the reaction Ir(CH2CHCHCH2)(Cp)* → Ir(Cp)* + CH2CHCHCH2* on Ir(100) was studied in harmonic transition-state theory on r2SCAN+rVV10//rev-vdW-DF2 (remark: the same calculation in rev-vdW-DF2 missed its lab check on barriers; the path may rise further; only an estimate, as no saddle converged), where its log10 of the forward rate constant in s⁻¹ (200 °C) equals -3.9, its log10 of the forward rate constant in s⁻¹ (300 °C) equals -0.9, its log10 of the forward rate constant in s⁻¹ (400 °C) equals 1.2, its log10 of the backward rate constant in s⁻¹ (300 °C, per site at unit coverages) equals -40.4 and its log10 of the reaction probability per collision from the gas (300 °C) equals -1.6.

the reaction Mo(CH3NCH2)(N(CH3)2)* → Mo(N(CH3)2)* + CH3NCH2* on Mo/Si-terminated tetragonal MoSi2(110) was studied in harmonic transition-state theory on RPBE//rev-vdW-DF2 (remark: the saddle has no imaginary mode on a rigid slab; a much lower path may exist), where its log10 of the forward rate constant in s⁻¹ (200 °C) equals -0.1, its log10 of the forward rate constant in s⁻¹ (300 °C) equals 2.3, its log10 of the forward rate constant in s⁻¹ (400 °C) equals 4.0 and its log10 of the backward rate constant in s⁻¹ (300 °C, per site at unit coverages) equals 4.1.

the reaction Rh(CH2CHCHCH2)(Cp)* → Rh(Cp)* + CH2CHCHCH2* on Rh(111) precovered with 10.2 O per nm² (surface cell area 1.57 nm²) was studied in harmonic transition-state theory on rev-vdW-DF2 (remark: this method missed its lab check on clean surfaces' barriers; an adsorbate's ring lies on the surface, and has nearly left its metal; DFT didn't follow the whole path; may be too fast, as any rise to the separated fragments isn't counted), where its log10 of the forward rate constant in s⁻¹ (200 °C) equals 3.1, its log10 of the forward rate constant in s⁻¹ (300 °C) equals 5.3 and its log10 of the forward rate constant in s⁻¹ (400 °C) equals 6.9.

Within harmonic transition-state theory on RPBE//rev-vdW-DF2, the reaction Ru(MeCp)2* → Ru(MeCp)* + (MeCp)* on Ru(0001) precovered with 7.5 O per nm² (surface cell area 1.59 nm²) (remark: DFT didn't follow the whole path; may be too fast, as any rise to the separated fragments isn't counted; the reactant is unbound in this method, so this means little) is found to have a log10 of the forward rate constant in s⁻¹ (200 °C) of -8.7, a log10 of the forward rate constant in s⁻¹ (300 °C) of -4.9 and a log10 of the forward rate constant in s⁻¹ (400 °C) of -2.2.

the reaction Mo(N(CH3)2)4* + O* → Mo(CH3NCH2)(N(CH3)2)3* + OH* on Mo(321) precovered with 10.8 O per nm² (surface cell area 1.67 nm²) was studied in harmonic transition-state theory on r2SCAN+rVV10//rev-vdW-DF2 (remark: the same calculation in rev-vdW-DF2 missed its lab check on clean surfaces' barriers; the layer rearranges into a higher form than its reference, and a lower one may exist; may be too fast, as any rise to the separated fragments isn't counted), where its log10 of the forward rate constant in s⁻¹ (200 °C, per site at unit coverages) equals 0.9, its log10 of the forward rate constant in s⁻¹ (300 °C, per site at unit coverages) equals 3.0 and its log10 of the forward rate constant in s⁻¹ (400 °C, per site at unit coverages) equals 4.5.

Within harmonic transition-state theory on r2SCAN+rVV10//rev-vdW-DF2, AlH3Cl* → AlH3* + Cl* on Al/Cu-terminated θ-CuAl2(101) (remark: the same calculation in rev-vdW-DF2 missed its lab check on barriers) is found to have a log10 of the forward rate constant in s⁻¹ (200 °C) of 11.1, a log10 of the forward rate constant in s⁻¹ (300 °C) of 11.4, a log10 of the forward rate constant in s⁻¹ (400 °C) of 11.6 and a log10 of the backward rate constant in s⁻¹ (300 °C, per site at unit coverages) of 9.4.